* As5B6Sb in Pm, -2% biaxial strain in the (100) plane: PET-OMat-S (machine-learned potential) E_strain 11.45 meV/atom, ⟨σ_∥⟩ (tension positive) -6.427 GPa
* Ag3LiSc4 in P4/mmm: LAK (remark: doubtful: it includes the strain energy of another functional's geometry) formation enthalpy -0.04 eV atom⁻¹
* AgK2Rb3Sb2 in R-3m: r2SCAN meta-GGA average electron effective mass 0.20 m_0
* AuRuTi4 in P4/mmm: rMS-RPBEl average volume per atom 16.2 Å^3/atom